Calculated properties

[HSE06@PBE] HfSnO4 (Cmmm), (100) face, film 13.7 angstroms in thickness: electron affinity (EA) = 5.71 eV